First-principles data

Compound	System	Method	Remark	Thermochemical threshold at 0 K [eV]
gas-phase dissociative electron attachment e⁻ + LaH(NMe2)2 → LaH(NMe2) + NMe2⁻	-	CCSD(T)//ωB97X-D3(BJ)	not checked against measurements	3.10
gas-phase dissociative attachment (e + Cr(CO)₅(N₂) → N₂ + Cr(CO)₅⁻)	-	r²SCAN-D4//ωB97X-D3(BJ)	not checked against measurements	-1.40
gas-phase dissociative ionization e⁻ + SiH(NMe2)2 → SiH(NMe2) + NMe2⁺ (rearranged) + 2 e⁻	-	ωB97M-V//ωB97X-D3(BJ)	not checked against measurements	7.82
gas-phase dissociative electron attachment e⁻ + V(NtBu)H3 → V(NtBu)H2 + H⁻	-	ωB97M-V//ωB97X-D3(BJ)	not checked against measurements; unsure, as CCSD(T) disagrees; the double hybrid and the other functionals disagree	1.45
the gas-phase dissociative ionization e⁻ + Ru(CO)4(py) → Ru(CO)4 + pyridine⁺ + 2 e⁻	py: pyridine	r²SCAN-D4//ωB97X-D3(BJ)	not checked against measurements	9.96
gas-phase ion-pair formation e⁻ + Mg(EtCp)F → MgF⁺ + EtCp⁻ + e⁻	-	ωB97M-V//ωB97X-D3(BJ)	not checked against measurements	9.59
gas-phase ion-pair formation e⁻ + MnCp(CO)(N2) → Mn(CO)(N2)⁺ + Cp⁻ + e⁻	-	B2GP-PLYP-D3(BJ)//ωB97X-D3(BJ)	not checked against measurements; a ground state's spin is unsure; spin-contaminated	7.73
the gas-phase dissociative electron attachment e⁻ + ZnCl2(SMe2) → ZnCl2⁻ + Me2S	-	CCSD(T)//ωB97X-D3(BJ)	not checked against measurements	-0.25
gas-phase ion-pair formation e⁻ + Cr(CO)4(PMe3) → Cr(CO)4⁻ + PMe3⁺ + e⁻	-	r²SCAN-D4//ωB97X-D3(BJ)	not checked against measurements	7.54
gas-phase dissociative electron attachment e⁻ + PdF(acac) → Pd(acac)⁻ + F	acac: acetylacetonato	B2GP-PLYP-D3(BJ)//ωB97X-D3(BJ)	not checked against measurements	2.50
gas-phase dissociative ionization e⁻ + Hf(NMe2)2 → Hf(NMe2) + NMe2⁺ (rearranged) + 2 e⁻	-	PBE0-D3(BJ)//ωB97X-D3(BJ)	not checked against measurements	9.70
the gas-phase dissociative ionization e⁻ + SbMe2(SMe) → SbMe2 + SMe⁺ (rearranged) + 2 e⁻	-	ωB97M-V//ωB97X-D3(BJ)	not checked against measurements	10.37
dissociative electron ionization of gas-phase WCl₅(thf) in which the charge goes to the released oxolane, with neutral WCl₅ and 2 outgoing electrons	thf: tetrahydrofuran	B2GP-PLYP-D3(BJ)//ωB97X-D3(BJ)	not checked against measurements	10.51
gas-phase dissociative ionization e⁻ + Si(tBu)Cl3 → Si(tBu)Cl2⁺ + Cl + 2 e⁻	-	CCSD(T)//ωB97X-D3(BJ)	not checked against measurements	11.83
gas-phase dissociative ionization e⁻ + Pt(MeCp)Me2(NH2) → Pt(MeCp)Me(NH2)⁺ + CH3 + 2 e⁻	-	PBE0-D3(BJ)//ωB97X-D3(BJ)	not checked against measurements	7.99
gas-phase ion-pair formation e⁻ + Mg(SiMe3)Cl → Mg(SiMe3)⁺ + Cl⁻ + e⁻	-	CCSD(T)//ωB97X-D3(BJ)	not checked against measurements	7.17
the gas-phase dissociative electron attachment e⁻ + Co(CO)2(NO)(thf) → Co(CO)(NO)(thf)⁻ (as loosely held pieces) + CO	thf: tetrahydrofuran	PBE0-D3(BJ)//ωB97X-D3(BJ)	not checked against measurements	0.35
the gas-phase dissociative ionization e⁻ + Rh(CO)(PMe3) → Rh(PMe3) + CO⁺ + 2 e⁻	-	CCSD(T)//ωB97X-D3(BJ)	not checked against measurements	15.78
the gas-phase dissociative ionization e⁻ + Fe(C6H6)(C4H6) → Fe(C6H6) + 1,3-C4H6⁺ + 2 e⁻	ligand: butadiene	B2GP-PLYP-D3(BJ)//ωB97X-D3(BJ)	not checked against measurements; the double hybrid and the other functionals disagree	12.64
gas-phase dissociative electron attachment e⁻ + CoCp(C2Me2)(CO) → Co(C2Me2)(CO)⁻ + Cp	C2Me2: 2-butyne	ωB97M-V//ωB97X-D3(BJ)	not checked against measurements; the double hybrid and the other functionals disagree; a ground state's spin is unsure	2.32
gas-phase ion-pair formation e⁻ + Mo(EtCp) → Mo⁺ + EtCp⁻ + e⁻	-	CCSD(T)//ωB97X-D3(BJ)	not checked against measurements	7.66
the gas-phase ion-pair formation e⁻ + Hf(iPr)(NMe2)3 → Hf(iPr)(NMe2)2⁺ (rearranged) + NMe2⁻ + e⁻	-	ωB97M-V//ωB97X-D3(BJ)	not checked against measurements	9.08
gas-phase dissociative ionization e⁻ + BCl2(hfac) → BCl(hfac) + Cl⁺ + 2 e⁻	hfac: hexafluoroacetylacetonato	ωB97M-V//ωB97X-D3(BJ)	not checked against measurements	15.59
gas-phase dissociative ionization e⁻ + Ti(OMe)4(NHMe2) → Ti(OMe)3(NHMe2)⁺ + OCH3 + 2 e⁻	-	PBE0-D3(BJ)//ωB97X-D3(BJ)	not checked against measurements	8.43
the gas-phase dissociative ionization e⁻ + Al(NMe2)3 → Al(NMe2)2 + NMe2⁺ (rearranged) + 2 e⁻	-	B2GP-PLYP-D3(BJ)//ωB97X-D3(BJ)	not checked against measurements	9.70
gas-phase dissociative electron attachment e⁻ + Y(NH2)(OEt)2 → Y(NH2)(OEt)⁻ + OEt	-	ωB97M-V//ωB97X-D3(BJ)	not checked against measurements; a structure keeps a stray imaginary mode	4.05
Ta(SiH₃)Cl₃⁺ + Cl + 2e⁻ channel in electron ionization of gaseous Ta(SiH₃)Cl₄	-	CCSD(T)//ωB97X-D3(BJ)	not checked against measurements	10.96
gas-phase EI fragmentation pathway HfF₄(C₂H₄) + e⁻ → HfF₃(C₂H₄) + F⁺ + 2e⁻	-	CCSD(T)//ωB97X-D3(BJ)	not checked against measurements	23.55
THF⁺/ScCl₃⁻ ion-pair formation from gas-phase ScCl₃(thf) by electron impact, e⁻ + ScCl₃(thf) → ScCl₃⁻ + THF⁺ + e⁻	thf: tetrahydrofuran	B2GP-PLYP-D3(BJ)//ωB97X-D3(BJ)	not checked against measurements	9.32
gas-phase dissociative ionization e⁻ + Hf(NMe2)3(OSiH3) → Hf(NMe2)2(OSiH3) + NMe2⁺ (rearranged) + 2 e⁻	-	PBE0-D3(BJ)//ωB97X-D3(BJ)	not checked against measurements	9.83
gas-phase ion-pair formation e⁻ + PMe2(OiPr) → PMe2⁻ + OiPr⁺ (rearranged) + e⁻	-	B2GP-PLYP-D3(BJ)//ωB97X-D3(BJ)	not checked against measurements	8.74
gas-phase dissociative electron attachment e⁻ + MgCp(OtBu) → MgCp + OtBu⁻	-	PBE0-D3(BJ)//ωB97X-D3(BJ)	not checked against measurements	2.24